Computed values

When an O vacancy holding one H (charge 0; as H on metal; the missing O was bonded to 1 In, 1 Ga and 1 Zn; nearest metals Zn at 1.4 Å, Ga at 2.0 Å, In at 3.0 Å, In at 3.2 Å and Ga at 3.3 Å) in amorphous InGaZnO4 generated with a cooling rate of 270 K/ps is calculated with HSE06 (remark: not checked against measurements; a learned potential made the glass; it may ionize in a larger cell), the energy relative to the average of the two neighboring charge states (positive if this form is never stable) is 1.76 eV.